Calculated properties

* Ba3CoN3 in #176, (11-22) surface plane: r2SCAN surface energy γ 0.57 J/m^2
* YTi2N3 in Immm: r2SCAN formation energy -1.77 eV/atom